Computed values

With DFT-PBEsol, we obtain for NiSi [Pmmn] (+1.12% shear strain between [001] and [010]) a DOS within ~0.2 eV of EF of 0.277 states/eV per atom, an average Fermi velocity of 5.783 10⁵ m/s, a strain energy Es of 0.581 meV atom⁻¹ and a τ of 1.477 GPa. With PET-MAD-S 1.6 (machine-learned potential), we obtain for ordered Cs0.5K1.5S [P-4m2, #115] a B0 of 19 GPa.